PBEsol predicts that InGaAl2N4 [P3m1] (+1% biaxial strain in the (11-20) plane) has a strain normal to the (11-20) plane of -0.667 %. PBEsol gives EuGe2-type calcium disilicide [#164] (-0.75% biaxial strain in the (11-20) plane) a strain normal to the (11-20) plane of 0.434 %. PBEsol gives NiZnSn2 [P-3m1] (-0.5% biaxial strain in the (11-20) plane) a strain normal to the (11-20) plane of 0.481 %. PBE predicts that Zr3PtS8 [R-3m] (-3% biaxial strain in the (11-20) plane) has a strain normal to the (11-20) plane of 1.790 %.